With r2SCAN, we obtain for W5Al2B4 (Immm) a modulus of rigidity (G) of 177 GPa and a modulus of elasticity of 440 GPa.